Computed values

Within DFT-PBEsol, vacancy-compensated HfO2:La (space group Pca21, 6.25 at.% La on a cation basis, 1.56% of O sites empty, dopants filling neighboring cation planes ⊥ c in turn) (zero external stress, Hf30La2O63 periodic cell, one domain, index 1 for the long axis and 3 for the polar axis, pointing along P relative to fluorite) (remark: not checked against measurements) is found to have a piezoelectric stress constant e33 of -1.45 C/m2, a piezoelectric stress constant e31 of -1.58 C/m2, a piezoelectric stress constant e32 of -1.51 C/m2, a piezoelectric stress constant e15 of -0.24 C/m2 and a piezoelectric stress constant e24 of 0.66 C/m2.